Relaxed structures from a DFT study of Ir(CH2CHCH2)2(CH2CCH2) adsorbed on Ir(111) precovered with 5.0 CH3C per nm²

They can include metastable forms and reference structures, such as a clean host or a free molecule. Learned potentials proposed many of the starting structures, and made any amorphous part.

A slab (C25H38Ir151), relaxed in rev-vdW-DF2 with the first 100 atoms held:
214
Lattice="13.643 0 0 -6.8215 11.8152 0 0 0 30" pbc="T T F"
Ir 1.364 0.788 6
Ir 4.093 0.788 6
Ir 6.821 0.788 6
Ir 9.55 0.788 6
Ir 12.279 0.788 6
Ir 0 3.151 6
Ir 2.729 3.151 6
Ir 5.457 3.151 6
Ir 8.186 3.151 6
Ir 10.914 3.151 6
Ir -1.364 5.514 6
Ir 1.364 5.514 6
Ir 4.093 5.514 6
Ir 6.822 5.514 6
Ir 9.55 5.514 6
Ir -2.729 7.877 6
Ir 0 7.877 6
Ir 2.729 7.877 6
Ir 5.457 7.877 6
Ir 8.186 7.877 6
Ir -4.093 10.24 6
Ir -1.364 10.24 6
Ir 1.364 10.24 6
Ir 4.093 10.24 6
Ir 6.822 10.24 6
Ir 0 0 8.228
Ir 2.729 0 8.228
Ir 5.457 0 8.228
Ir 8.186 0 8.228
Ir 10.914 0 8.228
Ir -1.364 2.363 8.228
Ir 1.364 2.363 8.228
Ir 4.093 2.363 8.228
Ir 6.822 2.363 8.228
Ir 9.55 2.363 8.228
Ir -2.729 4.726 8.228
Ir 0 4.726 8.228
Ir 2.729 4.726 8.228
Ir 5.457 4.726 8.228
Ir 8.186 4.726 8.228
Ir -4.093 7.089 8.228
Ir -1.364 7.089 8.228
Ir 1.364 7.089 8.228
Ir 4.093 7.089 8.228
Ir 6.821 7.089 8.228
Ir -5.457 9.452 8.228
Ir -2.729 9.452 8.228
Ir 0 9.452 8.228
Ir 2.729 9.452 8.228
Ir 5.457 9.452 8.228
Ir 0 1.575 10.456
Ir 2.729 1.575 10.456
Ir 5.457 1.575 10.456
Ir 8.186 1.575 10.456
Ir 10.914 1.575 10.456
Ir -1.364 3.938 10.456
Ir 1.364 3.938 10.456
Ir 4.093 3.938 10.456
Ir 6.822 3.938 10.456
Ir 9.55 3.938 10.456
Ir -2.729 6.301 10.456
Ir 0 6.301 10.456
Ir 2.729 6.301 10.456
Ir 5.457 6.301 10.456
Ir 8.186 6.301 10.456
Ir -4.093 8.665 10.456
Ir -1.364 8.665 10.456
Ir 1.364 8.665 10.456
Ir 4.093 8.665 10.456
Ir 6.821 8.665 10.456
Ir -5.457 11.027 10.456
Ir -2.729 11.027 10.456
Ir 0 11.027 10.456
Ir 2.729 11.027 10.456
Ir 5.457 11.027 10.456
Ir 1.364 0.788 12.684
Ir 4.093 0.788 12.684
Ir 6.821 0.788 12.684
Ir 9.55 0.788 12.684
Ir 12.279 0.788 12.684
Ir 0 3.151 12.684
Ir 2.729 3.151 12.684
Ir 5.457 3.151 12.684
Ir 8.186 3.151 12.684
Ir 10.914 3.151 12.684
Ir -1.364 5.514 12.684
Ir 1.364 5.514 12.684
Ir 4.093 5.514 12.684
Ir 6.822 5.514 12.684
Ir 9.55 5.514 12.684
Ir -2.729 7.877 12.684
Ir 0 7.877 12.684
Ir 2.729 7.877 12.684
Ir 5.457 7.877 12.684
Ir 8.186 7.877 12.684
Ir -4.093 10.24 12.684
Ir -1.364 10.24 12.684
Ir 1.364 10.24 12.684
Ir 4.093 10.24 12.684
Ir 6.822 10.24 12.684
Ir 0.01 0.004 14.918
Ir -1.361 2.36 14.905
Ir 1.363 2.357 14.877
Ir 4.086 2.38 14.893
Ir 6.825 2.37 14.903
Ir 9.549 2.359 14.916
Ir 0.007 4.728 14.886
Ir 2.725 4.728 14.901
Ir 8.18 4.738 14.88
Ir 10.906 4.735 14.925
Ir 5.466 4.755 14.933
Ir -1.387 7.077 14.886
Ir 1.364 7.093 14.928
Ir 4.091 7.099 14.885
Ir 6.82 7.088 14.896
Ir 2.716 9.446 14.908
Ir 5.447 9.439 14.903
Ir -5.447 9.452 14.901
Ir -2.735 9.452 14.884
Ir 0.007 9.459 14.897
Ir -4.12 11.811 14.905
Ir -1.358 11.796 14.887
Ir 1.357 11.813 14.905
Ir 4.097 11.804 14.867
Ir 9.539 7.067 14.963
Ir -1.354 8.636 17.019
Ir 8.18 1.546 17.057
Ir 0.048 1.573 17.146
Ir 2.75 1.556 17.146
Ir 5.435 1.598 17.139
Ir -0.001 6.266 17.125
Ir -4.06 8.695 17.099
Ir 4.043 8.665 17.124
Ir 6.852 8.686 17.116
Ir 2.726 11.017 17.129
Ir 5.492 10.999 17.141
Ir -2.719 11.091 17.067
Ir 10.934 1.565 17.236
Ir -1.412 3.916 17.155
Ir 1.366 3.949 17.21
Ir 4.153 3.932 17.161
Ir 2.694 6.279 17.237
Ir -2.668 6.353 17.197
Ir 1.304 8.739 17.18
Ir -5.454 10.972 17.225
Ir -0.007 11.101 17.219
Ir 6.82 3.911 17.264
Ir 9.568 3.897 17.26
Ir 5.417 6.346 17.314
Ir 8.202 6.275 17.273
C 1.413 2.312 18.449
C 4.109 11.712 18.432
C 5.407 3.1 18.503
C 10.998 3.122 18.539
C 8.213 4.643 18.549
C 1.271 5.521 18.509
C 3.968 7.2 18.508
C 6.864 7.223 18.488
C 0.704 9.043 19.229
Ir -2.482 9.529 19.161
C -0.397 10.046 19.191
C -2.427 6.436 19.332
C -5.468 10.74 19.36
C -0.016 11.408 19.377
H 7.384 10.005 19.543
H -3.011 5.56 19.633
H -1.369 6.252 19.555
H 0.385 8.066 19.601
H 6.061 0.335 19.662
H 0.999 11.616 19.743
H -5.863 11.708 19.695
H 1.587 9.416 19.779
H 3.81 0.29 19.88
C 1.495 2.324 19.94
C 4.12 11.532 19.913
C 5.274 3.022 19.985
C 11.173 3.03 20.016
C 8.194 4.522 20.033
C 1.145 5.5 19.991
C 3.817 7.353 19.983
C 6.898 7.42 19.97
C -2.917 7.627 20.069
H 12.06 2.415 20.236
H 2.787 7.655 20.216
H 6.458 8.39 20.248
C -4.255 10.337 20.154
H 4.044 10.46 20.16
H 4.382 2.436 20.258
H 2.277 3.028 20.264
H 8.335 3.466 20.314
H 0.28 4.887 20.291
H 7.933 7.418 20.336
H -3.991 7.619 20.263
H 11.876 0.103 20.355
H 10.092 0.238 20.387
H 1.756 1.339 20.351
H 6.151 2.537 20.445
H 0.543 2.646 20.392
H 5.166 4.029 20.425
H 0.996 6.507 20.41
H 4.482 8.127 20.388
C -3.113 11.159 20.419
H 10.306 2.547 20.495
H 11.32 4.014 20.489
H 7.236 4.849 20.454
H 2.046 5.079 20.466
H 8.992 5.113 20.512
H 4.024 6.406 20.512
H 6.349 6.636 20.51
C -2.11 8.405 20.959
H -4.513 9.628 20.956
H -1.061 8.135 21.104
H -2.637 11.131 21.404
H -2.576 8.868 21.836

A slab (C25H38Ir151), relaxed in rev-vdW-DF2 with the first 100 atoms held:
214
Lattice="13.643 0 0 -6.8215 11.8152 0 0 0 30" pbc="T T F"
Ir 1.364 0.788 6
Ir 4.093 0.788 6
Ir 6.821 0.788 6
Ir 9.55 0.788 6
Ir 12.279 0.788 6
Ir 0 3.151 6
Ir 2.729 3.151 6
Ir 5.457 3.151 6
Ir 8.186 3.151 6
Ir 10.914 3.151 6
Ir -1.364 5.514 6
Ir 1.364 5.514 6
Ir 4.093 5.514 6
Ir 6.822 5.514 6
Ir 9.55 5.514 6
Ir -2.729 7.877 6
Ir 0 7.877 6
Ir 2.729 7.877 6
Ir 5.457 7.877 6
Ir 8.186 7.877 6
Ir -4.093 10.24 6
Ir -1.364 10.24 6
Ir 1.364 10.24 6
Ir 4.093 10.24 6
Ir 6.822 10.24 6
Ir 0 0 8.228
Ir 2.729 0 8.228
Ir 5.457 0 8.228
Ir 8.186 0 8.228
Ir 10.914 0 8.228
Ir -1.364 2.363 8.228
Ir 1.364 2.363 8.228
Ir 4.093 2.363 8.228
Ir 6.822 2.363 8.228
Ir 9.55 2.363 8.228
Ir -2.729 4.726 8.228
Ir 0 4.726 8.228
Ir 2.729 4.726 8.228
Ir 5.457 4.726 8.228
Ir 8.186 4.726 8.228
Ir -4.093 7.089 8.228
Ir -1.364 7.089 8.228
Ir 1.364 7.089 8.228
Ir 4.093 7.089 8.228
Ir 6.821 7.089 8.228
Ir -5.457 9.452 8.228
Ir -2.729 9.452 8.228
Ir 0 9.452 8.228
Ir 2.729 9.452 8.228
Ir 5.457 9.452 8.228
Ir 0 1.575 10.456
Ir 2.729 1.575 10.456
Ir 5.457 1.575 10.456
Ir 8.186 1.575 10.456
Ir 10.914 1.575 10.456
Ir -1.364 3.938 10.456
Ir 1.364 3.938 10.456
Ir 4.093 3.938 10.456
Ir 6.822 3.938 10.456
Ir 9.55 3.938 10.456
Ir -2.729 6.301 10.456
Ir 0 6.301 10.456
Ir 2.729 6.301 10.456
Ir 5.457 6.301 10.456
Ir 8.186 6.301 10.456
Ir -4.093 8.665 10.456
Ir -1.364 8.665 10.456
Ir 1.364 8.665 10.456
Ir 4.093 8.665 10.456
Ir 6.821 8.665 10.456
Ir -5.457 11.027 10.456
Ir -2.729 11.027 10.456
Ir 0 11.027 10.456
Ir 2.729 11.027 10.456
Ir 5.457 11.027 10.456
Ir 1.364 0.788 12.684
Ir 4.093 0.788 12.684
Ir 6.821 0.788 12.684
Ir 9.55 0.788 12.684
Ir 12.279 0.788 12.684
Ir 0 3.151 12.684
Ir 2.729 3.151 12.684
Ir 5.457 3.151 12.684
Ir 8.186 3.151 12.684
Ir 10.914 3.151 12.684
Ir -1.364 5.514 12.684
Ir 1.364 5.514 12.684
Ir 4.093 5.514 12.684
Ir 6.822 5.514 12.684
Ir 9.55 5.514 12.684
Ir -2.729 7.877 12.684
Ir 0 7.877 12.684
Ir 2.729 7.877 12.684
Ir 5.457 7.877 12.684
Ir 8.186 7.877 12.684
Ir -4.093 10.24 12.684
Ir -1.364 10.24 12.684
Ir 1.364 10.24 12.684
Ir 4.093 10.24 12.684
Ir 6.822 10.24 12.684
Ir 6.816 2.35 14.906
Ir -1.355 2.357 14.917
Ir 1.363 2.351 14.923
Ir 4.094 2.375 14.899
Ir 9.557 2.359 14.912
Ir 0.01 4.727 14.852
Ir 2.729 4.734 14.916
Ir 5.468 4.726 14.858
Ir 8.179 4.73 14.863
Ir 10.91 4.714 14.893
Ir -1.371 7.1 14.902
Ir 1.368 7.084 14.911
Ir 4.084 7.087 14.912
Ir 6.819 7.087 14.917
Ir 9.548 7.087 14.906
Ir -5.461 9.46 14.87
Ir -2.727 9.474 14.944
Ir 0.013 9.455 14.887
Ir 2.717 9.454 14.921
Ir 5.46 9.454 14.917
Ir -6.81 11.813 14.889
Ir -4.097 11.804 14.915
Ir 1.358 11.813 14.876
Ir 4.095 11.805 14.897
Ir -1.353 11.795 14.958
Ir -0.005 6.223 17.04
Ir 8.179 1.544 17.104
Ir 2.743 1.612 17.1
Ir 5.479 1.623 17.132
Ir 1.325 3.946 17.086
Ir 6.794 3.945 17.102
Ir 4.087 3.981 17.092
Ir 5.389 6.314 17.138
Ir 8.178 6.251 17.144
Ir 1.34 8.619 17.128
Ir -5.499 10.97 17.108
Ir 5.415 11.098 17.139
Ir 0.037 1.522 17.218
Ir 10.944 1.644 17.174
Ir 9.553 3.933 17.229
Ir -1.37 3.971 17.168
Ir -2.705 6.349 17.152
Ir -4.093 8.637 17.25
Ir 2.76 11.042 17.247
Ir -2.759 11.091 17.171
Ir 2.658 6.29 17.254
Ir 6.818 8.616 17.252
Ir -1.386 8.657 17.266
Ir 4.08 8.678 17.347
Ir 0.011 11.022 17.305
C 8.104 4.712 18.444
C 8.241 0.126 18.509
C 10.959 3.189 18.499
C 5.481 7.749 18.537
C -2.742 7.806 18.539
C 0.05 9.351 18.503
C -5.471 9.477 18.5
C 4.158 10.36 18.533
C 3.932 1.351 19.042
C 5.318 1.751 19.243
Ir 2.663 3.092 19.219
C -3.097 11.718 19.219
C 0.152 1.335 19.361
C 2.254 6.249 19.366
H 1.19 6.52 19.455
H -4.119 11.462 19.491
H 0.675 0.396 19.585
H 12.74 1.213 19.649
H 5.547 2.764 19.576
H 5.908 0.981 19.748
H 2.836 7.105 19.75
C 7.957 4.641 19.926
H 4.633 4.793 19.939
H -2.352 11.221 19.866
C 8.392 0.391 19.971
C 10.977 3.281 19.988
C 5.555 7.512 20.006
C -2.751 7.623 20.017
C 0.187 9.2 19.98
C 8.162 9.485 19.99
C 4.313 10.539 20.002
H 9.321 0.958 20.129
C 0.785 2.46 20.092
H 0.174 3.363 20.201
C 2.479 5.019 20.199
H 6.981 5.041 20.24
H 6.464 6.937 20.24
H 8.005 3.592 20.266
H 11.053 4.338 20.296
H -1.919 6.97 20.328
H -3.693 7.148 20.335
H -0.051 8.168 20.279
H 1.222 9.395 20.301
H 5.337 10.296 20.321
H 4.144 11.591 20.273
H 7.569 1.004 20.366
H 11.825 2.74 20.429
H 10.053 2.869 20.422
H 8.751 5.206 20.444
H 4.691 6.93 20.358
H 8.007 8.466 20.376
H -4.533 9.851 20.409
H 7.354 10.127 20.381
C 3.754 4.427 20.477
H -0.488 9.882 20.526
H 5.595 8.439 20.591
H -2.653 8.584 20.55
H 3.611 9.91 20.577
H 1.63 11.292 20.576
C 1.856 2.257 21.021
H 1.724 4.921 20.995
H 2.197 1.236 21.216
H 3.957 4.008 21.467
H 1.957 2.935 21.876

A slab (C25H38Ir151), relaxed in rev-vdW-DF2 with the first 100 atoms held:
214
Lattice="13.643 0 0 -6.8215 11.8152 0 0 0 30" pbc="T T F"
Ir 1.364 0.788 6
Ir 4.093 0.788 6
Ir 6.821 0.788 6
Ir 9.55 0.788 6
Ir 12.279 0.788 6
Ir 0 3.151 6
Ir 2.729 3.151 6
Ir 5.457 3.151 6
Ir 8.186 3.151 6
Ir 10.914 3.151 6
Ir -1.364 5.514 6
Ir 1.364 5.514 6
Ir 4.093 5.514 6
Ir 6.822 5.514 6
Ir 9.55 5.514 6
Ir -2.729 7.877 6
Ir 0 7.877 6
Ir 2.729 7.877 6
Ir 5.457 7.877 6
Ir 8.186 7.877 6
Ir -4.093 10.24 6
Ir -1.364 10.24 6
Ir 1.364 10.24 6
Ir 4.093 10.24 6
Ir 6.822 10.24 6
Ir 0 0 8.228
Ir 2.729 0 8.228
Ir 5.457 0 8.228
Ir 8.186 0 8.228
Ir 10.914 0 8.228
Ir -1.364 2.363 8.228
Ir 1.364 2.363 8.228
Ir 4.093 2.363 8.228
Ir 6.822 2.363 8.228
Ir 9.55 2.363 8.228
Ir -2.729 4.726 8.228
Ir 0 4.726 8.228
Ir 2.729 4.726 8.228
Ir 5.457 4.726 8.228
Ir 8.186 4.726 8.228
Ir -4.093 7.089 8.228
Ir -1.364 7.089 8.228
Ir 1.364 7.089 8.228
Ir 4.093 7.089 8.228
Ir 6.821 7.089 8.228
Ir -5.457 9.452 8.228
Ir -2.729 9.452 8.228
Ir 0 9.452 8.228
Ir 2.729 9.452 8.228
Ir 5.457 9.452 8.228
Ir 0 1.575 10.456
Ir 2.729 1.575 10.456
Ir 5.457 1.575 10.456
Ir 8.186 1.575 10.456
Ir 10.914 1.575 10.456
Ir -1.364 3.938 10.456
Ir 1.364 3.938 10.456
Ir 4.093 3.938 10.456
Ir 6.822 3.938 10.456
Ir 9.55 3.938 10.456
Ir -2.729 6.301 10.456
Ir 0 6.301 10.456
Ir 2.729 6.301 10.456
Ir 5.457 6.301 10.456
Ir 8.186 6.301 10.456
Ir -4.093 8.665 10.456
Ir -1.364 8.665 10.456
Ir 1.364 8.665 10.456
Ir 4.093 8.665 10.456
Ir 6.821 8.665 10.456
Ir -5.457 11.027 10.456
Ir -2.729 11.027 10.456
Ir 0 11.027 10.456
Ir 2.729 11.027 10.456
Ir 5.457 11.027 10.456
Ir 1.364 0.788 12.684
Ir 4.093 0.788 12.684
Ir 6.821 0.788 12.684
Ir 9.55 0.788 12.684
Ir 12.279 0.788 12.684
Ir 0 3.151 12.684
Ir 2.729 3.151 12.684
Ir 5.457 3.151 12.684
Ir 8.186 3.151 12.684
Ir 10.914 3.151 12.684
Ir -1.364 5.514 12.684
Ir 1.364 5.514 12.684
Ir 4.093 5.514 12.684
Ir 6.822 5.514 12.684
Ir 9.55 5.514 12.684
Ir -2.729 7.877 12.684
Ir 0 7.877 12.684
Ir 2.729 7.877 12.684
Ir 5.457 7.877 12.684
Ir 8.186 7.877 12.684
Ir -4.093 10.24 12.684
Ir -1.364 10.24 12.684
Ir 1.364 10.24 12.684
Ir 4.093 10.24 12.684
Ir 6.822 10.24 12.684
Ir 0.002 0.006 14.937
Ir 10.905 0 14.91
Ir -1.361 2.359 14.912
Ir 1.375 2.356 14.872
Ir 4.087 2.369 14.9
Ir 6.826 2.362 14.901
Ir 9.537 2.364 14.874
Ir -2.728 4.728 14.897
Ir 0.007 4.72 14.89
Ir 2.725 4.732 14.911
Ir 5.451 4.734 14.921
Ir 8.183 4.726 14.888
Ir -4.074 7.087 14.893
Ir -1.385 7.086 14.897
Ir 1.374 7.095 14.927
Ir 4.085 7.092 14.875
Ir 6.811 7.09 14.902
Ir 2.72 9.441 14.935
Ir 5.449 9.448 14.919
Ir -2.732 9.453 14.885
Ir 0.005 9.46 14.905
Ir 8.177 9.462 14.907
Ir -4.122 11.806 14.908
Ir -1.36 11.798 14.893
Ir 1.354 11.811 14.897
Ir -1.37 8.626 17.03
Ir 2.723 1.549 17.125
Ir 5.465 1.595 17.131
Ir 8.211 1.568 17.126
Ir 9.553 3.949 17.128
Ir -1.385 3.972 17.054
Ir 0.008 6.264 17.132
Ir 8.182 6.29 17.134
Ir -4.117 8.642 17.083
Ir 6.862 8.686 17.06
Ir -2.731 11.07 17.085
Ir -0.003 1.574 17.24
Ir 1.375 3.943 17.221
Ir 4.119 3.888 17.172
Ir -2.721 6.277 17.184
Ir 2.729 6.288 17.249
Ir 1.272 8.686 17.184
Ir -5.428 10.941 17.218
Ir 2.716 10.973 17.164
Ir 0.003 11.089 17.168
Ir 10.931 1.6 17.255
Ir 6.812 3.96 17.33
Ir 5.472 6.328 17.266
Ir 4.103 8.667 17.264
Ir 5.439 11.043 17.354
C 9.486 2.416 18.445
C 1.458 2.328 18.479
C 5.386 3.063 18.51
C 1.295 5.526 18.515
C 6.914 5.626 18.54
C 4.087 7.071 18.547
C 12.288 0.904 18.584
C 3.975 10.225 18.552
C 0.592 8.861 19.23
Ir -2.582 9.39 19.164
C -0.501 9.857 19.172
C -2.596 6.255 19.334
C -5.497 10.661 19.349
C -0.095 11.224 19.33
H 0.246 7.874 19.538
H 7.305 9.97 19.519
H 5.995 0.158 19.63
H 10.442 5.379 19.622
H -1.545 6.053 19.582
H 0.912 11.397 19.737
H -5.819 11.656 19.677
H 1.447 9.2 19.834
H 3.771 0.131 19.949
C 9.317 2.516 19.923
C 1.661 2.348 19.955
C 5.295 2.906 19.991
C 1.183 5.504 19.999
C 7.149 5.78 20.004
C 4.098 7.008 20.032
C 3.859 10.248 20.038
C 12.3 1.125 20.057
C -3.085 7.463 20.052
H 4.561 2.126 20.246
H 2.555 2.944 20.188
H 8.398 3.079 20.151
H -4.167 7.483 20.213
C -4.325 10.193 20.16
H -1.169 2.196 20.251
H 0.262 4.98 20.307
H 8.116 5.33 20.285
H 7.19 6.853 20.263
H 1.821 1.339 20.365
H 9.223 1.518 20.386
H 6.266 2.605 20.419
H 10.167 3.04 20.392
H 4.178 5.96 20.363
H 1.147 6.518 20.425
H 4.951 7.567 20.449
H 3.235 9.418 20.391
H 3.382 11.174 20.391
H 11.346 0.866 20.527
H 0.809 2.801 20.483
H 4.974 3.838 20.486
H 2.039 4.988 20.458
H 3.172 7.417 20.462
H 4.846 10.155 20.522
C -3.17 10.987 20.461
H 13.091 0.548 20.562
H 6.365 5.315 20.619
C -2.266 8.224 20.944
H -4.622 9.475 20.939
H -1.226 7.921 21.093
H -2.707 10.931 21.451
H -2.723 8.695 21.823

A slab (C25H38Ir151), relaxed in rev-vdW-DF2 with the first 100 atoms held:
214
Lattice="13.643 0 0 -6.8215 11.8152 0 0 0 30" pbc="T T F"
Ir 1.364 0.788 6
Ir 4.093 0.788 6
Ir 6.821 0.788 6
Ir 9.55 0.788 6
Ir 12.279 0.788 6
Ir 0 3.151 6
Ir 2.729 3.151 6
Ir 5.457 3.151 6
Ir 8.186 3.151 6
Ir 10.914 3.151 6
Ir -1.364 5.514 6
Ir 1.364 5.514 6
Ir 4.093 5.514 6
Ir 6.822 5.514 6
Ir 9.55 5.514 6
Ir -2.729 7.877 6
Ir 0 7.877 6
Ir 2.729 7.877 6
Ir 5.457 7.877 6
Ir 8.186 7.877 6
Ir -4.093 10.24 6
Ir -1.364 10.24 6
Ir 1.364 10.24 6
Ir 4.093 10.24 6
Ir 6.822 10.24 6
Ir 0 0 8.228
Ir 2.729 0 8.228
Ir 5.457 0 8.228
Ir 8.186 0 8.228
Ir 10.914 0 8.228
Ir -1.364 2.363 8.228
Ir 1.364 2.363 8.228
Ir 4.093 2.363 8.228
Ir 6.822 2.363 8.228
Ir 9.55 2.363 8.228
Ir -2.729 4.726 8.228
Ir 0 4.726 8.228
Ir 2.729 4.726 8.228
Ir 5.457 4.726 8.228
Ir 8.186 4.726 8.228
Ir -4.093 7.089 8.228
Ir -1.364 7.089 8.228
Ir 1.364 7.089 8.228
Ir 4.093 7.089 8.228
Ir 6.821 7.089 8.228
Ir -5.457 9.452 8.228
Ir -2.729 9.452 8.228
Ir 0 9.452 8.228
Ir 2.729 9.452 8.228
Ir 5.457 9.452 8.228
Ir 0 1.575 10.456
Ir 2.729 1.575 10.456
Ir 5.457 1.575 10.456
Ir 8.186 1.575 10.456
Ir 10.914 1.575 10.456
Ir -1.364 3.938 10.456
Ir 1.364 3.938 10.456
Ir 4.093 3.938 10.456
Ir 6.822 3.938 10.456
Ir 9.55 3.938 10.456
Ir -2.729 6.301 10.456
Ir 0 6.301 10.456
Ir 2.729 6.301 10.456
Ir 5.457 6.301 10.456
Ir 8.186 6.301 10.456
Ir -4.093 8.665 10.456
Ir -1.364 8.665 10.456
Ir 1.364 8.665 10.456
Ir 4.093 8.665 10.456
Ir 6.821 8.665 10.456
Ir -5.457 11.027 10.456
Ir -2.729 11.027 10.456
Ir 0 11.027 10.456
Ir 2.729 11.027 10.456
Ir 5.457 11.027 10.456
Ir 1.364 0.788 12.684
Ir 4.093 0.788 12.684
Ir 6.821 0.788 12.684
Ir 9.55 0.788 12.684
Ir 12.279 0.788 12.684
Ir 0 3.151 12.684
Ir 2.729 3.151 12.684
Ir 5.457 3.151 12.684
Ir 8.186 3.151 12.684
Ir 10.914 3.151 12.684
Ir -1.364 5.514 12.684
Ir 1.364 5.514 12.684
Ir 4.093 5.514 12.684
Ir 6.822 5.514 12.684
Ir 9.55 5.514 12.684
Ir -2.729 7.877 12.684
Ir 0 7.877 12.684
Ir 2.729 7.877 12.684
Ir 5.457 7.877 12.684
Ir 8.186 7.877 12.684
Ir -4.093 10.24 12.684
Ir -1.364 10.24 12.684
Ir 1.364 10.24 12.684
Ir 4.093 10.24 12.684
Ir 6.822 10.24 12.684
Ir 5.468 0.01 14.909
Ir -1.363 2.36 14.91
Ir 1.358 2.365 14.866
Ir 4.083 2.378 14.902
Ir 6.825 2.37 14.914
Ir 9.55 2.376 14.867
Ir -2.723 4.715 14.867
Ir -0.001 4.732 14.871
Ir 2.734 4.735 14.931
Ir 5.444 4.723 14.937
Ir 8.178 4.713 14.902
Ir -4.091 7.091 14.89
Ir -1.36 7.094 14.912
Ir 1.371 7.093 14.9
Ir 4.09 7.104 14.917
Ir 6.807 7.091 14.908
Ir 0.007 9.447 14.876
Ir 2.732 9.445 14.926
Ir 5.449 9.43 14.92
Ir -2.732 9.459 14.921
Ir 8.179 9.453 14.878
Ir -6.808 11.804 14.916
Ir -4.088 11.812 14.873
Ir 1.371 11.813 14.918
Ir 4.09 11.806 14.901
Ir 8.201 6.281 17.046
Ir 2.703 1.598 17.096
Ir 5.512 1.593 17.145
Ir 1.363 3.905 17.139
Ir 9.578 3.948 17.125
Ir -1.384 3.98 17.111
Ir 0.035 6.289 17.146
Ir 2.732 6.332 17.087
Ir 6.846 8.694 17.132
Ir 2.748 10.986 17.063
Ir -2.728 11.073 17.13
Ir 5.431 11.057 17.15
Ir -0.022 1.561 17.164
Ir 10.926 1.579 17.247
Ir 4.043 3.889 17.213
Ir 6.819 3.988 17.158
Ir -2.755 6.31 17.154
Ir 5.513 6.312 17.172
Ir -1.396 8.66 17.244
Ir 1.322 8.669 17.15
Ir -0.007 11.062 17.247
Ir 8.195 1.575 17.266
Ir -4.085 8.635 17.273
Ir -5.447 11.024 17.273
Ir 4.082 8.688 17.432
C 2.824 0.098 18.439
C -0.019 4.707 18.402
C 12.325 0.768 18.494
C 6.776 0.852 18.536
C 9.578 2.45 18.496
C -2.735 7.781 18.533
C 8.139 9.405 18.519
C 0.009 9.459 18.499
C 6.207 5.976 19.047
C 6.8 4.625 19.188
C 3.766 3.536 19.334
H 2.97 2.784 19.384
Ir 4.081 6.607 19.368
H 3.082 10.209 19.428
H 1.632 7.719 19.523
C 3.86 9.413 19.468
H 7.814 4.691 19.61
H 4.693 3.092 19.713
H 6.234 8.037 19.698
H 4.813 9.887 19.737
H 6.204 3.925 19.786
C 3.024 0.247 19.913
C -0.194 4.665 19.89
C 12.456 0.728 19.978
C 6.712 0.928 20.02
C 9.644 2.557 19.98
C 6.135 7.004 20.017
C -2.735 7.597 20.01
C 8.118 9.367 20.009
C -0.031 9.493 19.988
H 3.714 1.079 20.11
C 3.321 4.715 20.099
H -1.259 4.795 20.144
H 2.239 4.835 20.127
H 13.379 0.196 20.262
H 10.545 3.117 20.279
H 0.143 3.697 20.299
H -3.613 7.005 20.318
H -1.833 7.052 20.33
C 2.372 7.5 20.291
H -0.903 10.077 20.324
H 11.601 0.209 20.445
H 5.808 0.432 20.408
H 2.076 0.462 20.436
H 9.688 1.558 20.445
H 12.507 1.746 20.397
H 6.691 1.978 20.355
H 8.767 3.082 20.387
H 0.369 5.471 20.389
C 3.513 8.341 20.443
H 8.152 8.331 20.372
H -0.117 8.484 20.415
H 7.208 9.846 20.41
H -4.659 9.884 20.434
H 0.878 9.96 20.403
H -3.342 11.162 20.357
H 7.589 0.447 20.483
H -2.76 8.56 20.546
C 4.085 5.361 21.117
H 6.419 6.785 21.055
H 1.994 6.967 21.17
H 5.074 4.962 21.36
H 3.987 8.402 21.432
H 3.577 5.833 21.964
